{"compound": "triclinic Ba2CO6Te", "space_group": "P-1, #2", "method": "r2SCAN", "average volume per atom [Å3/atom]": 17.1}
{"compound": "hexagonal Yb2BaF6", "space_group": "P-62m, #189", "method": "PBE0", "calculated smallest direct band-gap energy E_g,dir [eV]": 3.40, "mass density [g/cc]": 7.32, "ΔE vs. competing phases [meV/atom]": 92}
{"compound": "orthorhombic Mn2NiCl6", "space_group": "Pnnm, #58", "method": "a study of an altermagnet's splitting in HSE06 (with r2SCAN+U+rVV10's k-mesh correction)", "remark": "from a coarse k-mesh", "average altermagnetic spin splitting (HSE06) [eV]": 0.084}
{"compound": "hexagonal AgBaP", "space_group": "P63/mmc, #194", "method": "PBE", "calculated smallest direct band-gap energy E_g,dir [eV]": 0.33}
{"compound": "monoclinic BeCuCs2F6", "space_group": "P21/m, #11", "method": "r2SCAN", "average volume per atom [Å3/atom]": 17.5}
{"compound": "tetragonal NbLaSi", "space_group": "P4/nmm, #129", "method": "r2SCAN", "average volume per atom [Å3/atom]": 23.4}
{"compound": "tetragonal Fe3ScN", "space_group": "P4/mmm, #123", "method": "r2SCAN", "remark": "the magnetic order is undecided", "magnetic moment per atom [μ_B/atom]": 1.60}
{"compound": "cubic cesium chloride (CsCl)", "space_group": "F-43m, #216", "method": "PBE", "magnetic moment per atom [μ_B/atom]": 0.00}
{"compound": "Li2ZnSi4", "space_group": "I-4", "method": "HSE06", "calculated smallest direct band-gap energy E_g,dir [eV]": 1.34}
{"compound": "orthorhombic Al2MgLi2Te5", "space_group": "C2221, #20", "method": "r2SCAN", "average volume per atom [Å3/atom]": 30.9}
{"compound": "rhombohedral AlScSe3", "space_group": "R3c, #161", "method": "r2SCAN", "compression modulus [GPa]": 74}
{"compound": "orthorhombic Cr2CsF11", "space_group": "I222, #23", "method": "r2SCAN+U", "remark": "the crystal is unstable", "energy cost of F2 loss [eV per molecule]": 1.15}
{"compound": "triclinic AlBiSiO5", "space_group": "P-1, #2", "method": "PBE", "average volume per atom [Å3/atom]": 11.5}
{"compound": "rhombohedral AlSi4C4N", "space_group": "R3m, #160", "method": "r2SCANh", "calculated smallest direct band-gap energy E_g,dir [eV]": 3.53, "mass density [g/cc]": 3.24, "ΔE vs. competing phases [meV/atom]": 29}
{"compound": "rhombohedral Cr2KO3", "space_group": "R-3m, #166", "method": "r2SCAN", "average volume per atom [Å3/atom]": 11.8}
{"compound": "Na2Nb4O11", "space_group": "Cm", "method": "r2SCAN", "mass density [g/cc]": 4.96, "ΔE vs. competing phases [meV/atom]": 26, "cohesive energy [eV atom⁻¹]": 6.27, "experiment": "Na2Nb4O11 (C2/c): density 4.82 g/cm³ (X-ray density)"}